Simulation summary

The reaction SiHCl3(g) → SiHCl2* + Cl* (dissociative adsorption) at the two atoms of one dimer (bare Si and bare Si) on H-passivated Si(001)-2×1, except at the reaction site, with a single subsurface Ga atom just below that site (2.36 nm² cell) was studied in transition-state theory on rev-vdW-DF2//r²SCAN+rVV10 (remark: r2SCAN+rVV10 missed its lab check on barriers), where its common logarithm of the rate constant in s⁻¹ for the adsorbed reactant to cross the barrier at 800 °C equals 10.2 and its common logarithm of the rate constant in s⁻¹ for the adsorbed reactant to cross the barrier at 1000 °C equals 10.5.
Within r²SCAN+rVV10, the reaction MoO2Cl2 → MoO2Cl* + Cl* at a full inhibitor layer of dichlorodimethylsilane (bound by SiMe2Cl2 → SiC2H6* + 2 Cl*; 2.0 per nm²) on bare W(110) (1.48 nm² cell) (remark: not checked against measurements; the inhibitors move aside, over an unknown barrier) is found to have a transition-state energy relative to the separated reactants of -3.08 eV, a ΔE‡ (from the adsorbed state) of 0.04 eV and a reaction energy to the adsorbed products, relative to the separated reactants of -3.83 eV.
Within ωB97X-D3(BJ), gaseous CoCl2(AsH3)⁻ (triplet, anion of: (arsine)dichlorocobalt) is found to have a highest Hirshfeld atomic spin density on any Cl atom of 0.05 and a Hirshfeld spin population on the arsine ligand of 0.01.
Within PBE0-D3(BJ)//ωB97X-D3(BJ), the gas-phase ion-pair formation e⁻ + SiH(NHtBu) → SiH⁻ + NHtBu⁺ (rearranged) + e⁻ (remark: not checked against measurements) is found to have a thermodynamic threshold energy at 0 K of 7.81 eV.